DFT results

TlBa3N3 (space group P6_3/m, no. 176)
functional: HSE06 hybrid DFT
calculated bandgap: 1.14 eV

CuBe2CoO4 (space group I-4, no. 82)
functional: Boltzmann equation in r2SCAN+U
remark: without scattering by spins
lattice thermal conductivity anisotropy κ_max/κ_min at 300 K (r2SCAN+U, BTE): 1.09
r2SCAN+U BTE phonon thermal conductivity κ_ph in the direction of poorest heat conduction at 300 K: 11.60 W m-1 K-1
average lattice thermal conductivity at 300 K (r2SCAN+U): 12.3 W m-1 K-1